Simulation summary

## Mg₂Zn₃SeS₄ (space group I-4m2)
DD-RSH-CAM with spin-orbit coupling results
calculated excess of the smallest direct bandgap over the fundamental bandgap at the DD-RSH-CAM level: 0.00 eV

## Mg2Ti3O8 (space group P63mc)
DD-RSH-CAM results
calculated excess of the smallest direct bandgap over the fundamental bandgap at the DD-RSH-CAM level: 0.15 eV

## magnesium tantalum oxide Mg₃Ta₆O₁₁ (space group P-3m1)
DD-RSH-CAM with spin-orbit coupling results
calculated excess of the smallest direct bandgap over the fundamental bandgap at the DD-RSH-CAM level: 0.53 eV

## thallium niobium sulfide Tl₃NbS₄ (space group I-43m)
DD-RSH-CAM with spin-orbit coupling results
calculated excess of the smallest direct bandgap over the fundamental bandgap at the DD-RSH-CAM level: 0.33 eV

## wurtz-kesterite Li₂ZnSnS₄
DD-RSH-CAM with spin-orbit coupling results
calculated excess of the smallest direct bandgap over the fundamental bandgap at the DD-RSH-CAM level: 0.00 eV

## Al₆C₃N₂ (space group R-3m)
DD-RSH-CAM results
calculated excess of the smallest direct bandgap over the fundamental bandgap at the DD-RSH-CAM level: 0.82 eV

## Al₁₀Si₂O₁₉ (space group Pm)
DD-RSH-CAM results
calculated excess of the smallest direct bandgap over the fundamental bandgap at the DD-RSH-CAM level: 0.01 eV

## sodium copper zirconium sulfide NaCuZrS₃ (space group Cmcm)
DD-RSH-CAM with spin-orbit coupling results
calculated excess of the smallest direct bandgap over the fundamental bandgap at the DD-RSH-CAM level: 0.03 eV

## copper indium sulfide CuIn₅S₈ (space group F-43m)
DD-RSH-CAM with spin-orbit coupling results
calculated excess of the smallest direct bandgap over the fundamental bandgap at the DD-RSH-CAM level: 0.08 eV

## magnesium hafnium nitride MgHfN₂ (space group I4₁/amd)
DD-RSH-CAM with spin-orbit coupling results
calculated excess of the smallest direct bandgap over the fundamental bandgap at the DD-RSH-CAM level: 0.00 eV

## Mg4Te3S (space group Pmm2)
DD-RSH-CAM with spin-orbit coupling results
calculated excess of the smallest direct bandgap over the fundamental bandgap at the DD-RSH-CAM level: 0.00 eV

## SrZnAs₂O₇ (space group P2₁/c)
DD-RSH-CAM with spin-orbit coupling results
calculated excess of the smallest direct bandgap over the fundamental bandgap at the DD-RSH-CAM level: 0.00 eV

## trigonal Se (space group P3121)
DD-RSH-CAM with spin-orbit coupling results
calculated excess of the smallest direct bandgap over the fundamental bandgap at the DD-RSH-CAM level: 0.10 eV

## yttrium bismuth oxide YBiO₃ (space group R3c)
DD-RSH-CAM with spin-orbit coupling results
calculated excess of the smallest direct bandgap over the fundamental bandgap at the DD-RSH-CAM level: 0.11 eV

## BaGaAlO4 (space group C2)
DD-RSH-CAM with spin-orbit coupling results
calculated excess of the smallest direct bandgap over the fundamental bandgap at the DD-RSH-CAM level: 0.00 eV

## boron carbide (B₄C) (space group Cm)
DD-RSH-CAM results
calculated excess of the smallest direct bandgap over the fundamental bandgap at the DD-RSH-CAM level: 0.33 eV

## chalcopyrite ZnSiP2 (space group I-42d)
DD-RSH-CAM with spin-orbit coupling results
calculated excess of the smallest direct bandgap over the fundamental bandgap at the DD-RSH-CAM level: 0.00 eV

## orthorhombic samarium aluminate
DD-RSH-CAM results
remark: 4f levels left out
calculated excess of the smallest direct bandgap over the fundamental bandgap at the DD-RSH-CAM level: 0.02 eV

## zinc platinum fluoride ZnPtF₆ (space group R-3)
DD-RSH-CAM with spin-orbit coupling results
calculated excess of the smallest direct bandgap over the fundamental bandgap at the DD-RSH-CAM level: 0.00 eV

## zinc titanium niobium oxide ZnTiNb₂O₈ (space group C2/c)
DD-RSH-CAM with spin-orbit coupling results
calculated excess of the smallest direct bandgap over the fundamental bandgap at the DD-RSH-CAM level: 0.01 eV

## Al₂Ge₄O₁₁ (space group P-1)
DD-RSH-CAM with spin-orbit coupling results
calculated excess of the smallest direct bandgap over the fundamental bandgap at the DD-RSH-CAM level: 0.31 eV

## lanthanum scandium sulfide La₃ScS₆ (space group R-3)
DD-RSH-CAM with spin-orbit coupling results
calculated excess of the smallest direct bandgap over the fundamental bandgap at the DD-RSH-CAM level: 0.09 eV

## calcium titanium oxide Ca₂Ti₃O₈ (space group C2/m)
DD-RSH-CAM results
calculated excess of the smallest direct bandgap over the fundamental bandgap at the DD-RSH-CAM level: 0.21 eV

## cadmium zinc sulfide CdZnS₂ (space group P-4m2)
DD-RSH-CAM with spin-orbit coupling results
calculated excess of the smallest direct bandgap over the fundamental bandgap at the DD-RSH-CAM level: 0.00 eV